DFT results

Task: estimate the r2SCAN+rVV10 result for C₇H₈AgN₅O₃ [#2].
Answer: electron effective mass 6.20 m_e

Task: estimate the r2SCAN meta-GGA result for Ca₂N₂Se [#2].
Answer: gap slope with pressure -21.5 meV/GPa, calculated gap slope with log volume 1.25 eV, calculated least direct gap slope with log volume 1.74 eV, log moment slope with log volume 0.65 and hydrostatic bulk modulus 58.3 GPa

Q: What does r2SCAN+rVV10 give for K₃SbSe₃ [#198]?
A: The calculated band gap is 2.62 eV.

Task: estimate the r2SCAN+rVV10 result for YSc₅Sb₆ [#12].
Answer: absorption of a small sphere in water (400 to 700 nm) 13 μm²/μm³ and absorption of a small sphere in water (700 to 1350 nm) 4.4 μm²/μm³